Formula	Space group	System	Method	Remark	Isotropic ²⁷Al hyperfine coupling a [MHz]	Axial ²⁷Al hyperfine coupling b (A∥ = a + 2b) [MHz]
wurtzite AlN	-	C–Zn defect pair (C_N–Zn_Al), charge -1, spin 1/2, about C3v symmetry, nucleus: Al with 4 N at 1.85 to 1.90 Å, 3.74 Å from the atom with the most spin, mean of 6 alike	hybrid DFT (HSE06)	the isotropic part lacks core polarization	-1.21	0.32
α-Al2O3	R-3c, #167	C–Y defect pair (C_O–Y_Al), charge 0, spin 1, about C1 symmetry, nucleus: Al with 5 O at 1.85 to 2.03 Å and 1 C at 1.93 Å, 1.93 Å from the atom with the most spin	r2SCAN on HSE06 geometries	the isotropic part lacks core polarization	-30.2	1.28